Computed values

Calculations on Cd1 Rb2 Sn1 Te4 (I4̄2m) with GGA-PBEsol yield a volume of 35.1 Å³ per atom.